DFT results

Q: What does r²SCAN give for Sc<sub>5</sub>Se<sub>6</sub> (space group No. 12)?
A: The formation energy is -1.9 eV/atom.